Task: estimate the r2SCAN+rVV10 on rescaled rev-vdW-DF2 geometries result for a single Br impurity on a subsurface Ni site 2.0 Å deep in ferromagnetic Ni(111) (remark: the same calculation in rev-vdW-DF2 missed its lab check on pure metals).
Answer: substitution energy with Br referenced to HBr(g) − ½ H2(g) and Ni to ferromagnetic bulk Ni 3.19 eV and segregation energy E_seg with respect to the same type of site at a depth of 4.0 Å (negative if this site is favoured) 0.07 eV

Task: estimate the DFT-r2SCAN result for an asymmetric Σ9 (771)/(-5-57) grain boundary in FCC Ir with tilt axis [1-10].
Answer: nearest-neighbor Ir-Ir distance (shortest) 2.43 Å

Task: estimate the HSE06 (partly with r2SCAN force constants) + T-matrix and Boltzmann transport result for a F_O center in bixbyite In2O3 (defects of charge +1 at 1 × 10²⁰ cm⁻³, no scattering by free electrons or holes) (remark: the same calculation in r2SCAN missed its lab check on dopants that give free carriers; the defect's scattering is probably a little low; the change in the bonds probably reaches beyond the atoms calculated).
Answer: average rate of phonon scattering by defects at 0.5 THz 0.0039 ns⁻¹, average rate of phonon scattering by defects at 1 THz 0.072 ns⁻¹, average rate of phonon scattering by defects at 1.5 THz 0.43 ns⁻¹, average rate of phonon scattering by defects at 2 THz 1.7 ns⁻¹, average rate of phonon scattering by defects at 3 THz 13 ns⁻¹ and average rate of phonon scattering by defects at 4 THz 19 ns⁻¹

Q: What does DFT-r2SCAN give for Cu at the (20-21)[1-210] symmetric tilt grain boundary in hcp Ru (most stable site, one solute atom per 0.72 nm²)?
A: The shortest Cu-Ru distance from the solute is 2.68 Å, the QTAIM charge of the Cu solute is 0.08 e and the Voronoi atomic volume of segregated Cu is 14.9 Å3.

Task: estimate the scalar-relativistic MP2 result for an isolated system of one neutral cadmium atom and one neutral gold atom (collision: head-on, energy: CM frame, electronic state: lowest found) (remark: not checked against measurements).
Answer: distance of closest approach at 1 eV 2.075 Å, distance of closest approach at 3 eV 1.960 Å, distance of closest approach at 10 eV 1.765 Å, distance of closest approach at 30 eV 1.541 Å, distance of closest approach at 100 eV 1.265 Å and distance of closest approach at 300 eV 1.008 Å

Q: What does r2SCAN+rVV10 give for a shorted capacitor of polar (Pca21) Hf0.5Zr0.5O2 (001) between Mo(110) electrodes (8 cation planes thick, ordered alloy, bcc Mo strained to fit the film, abrupt single-domain model, polarization counted from cubic fluorite, with 1/2 O added and 1/2 H added for each outermost cation at its top interface, polarized away from the top interface, planes counted from the interface that the polarization points away from) (remark: not checked against measurements)?
A: The layer-resolved density of states at E_F for cation layer 1 is 0.028 per eV per cation, the layer-resolved density of states at E_F for cation layer 2 is 0.0017 per eV per cation, the layer-resolved density of states at E_F for cation layer 3 is 0.00012 per eV per cation, the layer-resolved density of states at E_F for cation layer 4 is 1e-05 per eV per cation, the layer-resolved density of states at E_F for cation layer 5 is 4.3e-05 per eV per cation and the layer-resolved density of states at E_F for cation layer 6 is 0.00060 per eV per cation.

Q: What does r2SCAN+rVV10 give for Sr-Ti co-doped wurtzite GaN with 4.17% Sr and 4.17% Ti on the cation sites (stress-free, Ga44Sr2Ti2N48 SQS supercell, one configuration)?
A: The cell volume per cation is 23.31 Å3, the lattice parameter ratio c/a is 1.621 and the mean wurtzite internal parameter u is 0.3777.

Q: What does r2SCAN+rVV10 give for Ti-doped Pbcn Hf0.5Zr0.5O2 (6.25 cat.% Ti) (lattice-matched to the polar phase's (111) plane under +3% biaxial strain, own minimum-energy orientation, cation disorder from a single Hf15Zr15Ti2O64 SQS) (remark: not checked against measurements)?
A: The shortest axis of the pseudocubic unit cell is 5.016 Å, the b_pc (a_pc ≤ b_pc ≤ c_pc) is 5.180 Å and the pseudocubic long-axis length is 5.561 Å.